Computed values

LaNi2 in C2/m / DFT-r2SCAN / free-carrier plasma energy without interband screening: 2.83 eV / smallest eigenvalue of the unscreened plasma frequency tensor: 2.26 eV / lowest bulk plasmon energy: 9.62 eV / solar absorptance of an opaque sample: 42 % / fraction of daylight transmitted by a 10-nm-thick film: 20 % / width of the photon-energy range with hyperbolic dispersion: 0.00 eV